Simulation summary

When one impact of a neutral 25 eV He atom on initially clean buckled-dimer Si(100)-p(2×2) with 13.5 F atoms added per nm² (incident along the surface normal, aim point 0.1 Å from the topmost Si, trajectory 1.30 Å from one F (0.8 Å above the top) and 1.50 Å from another F (0.6 Å above the top), T = 0 K) is calculated with PBEsol molecular dynamics (remark: not checked against measurements; the pseudopotentials make the closest collision's repulsion too low; one trajectory, not a mean), the greatest depth of the He (below the host's highest atom, negative above it) is -0.77 Å and the greatest recoil energy of any of the slab's atoms is 7.00 eV.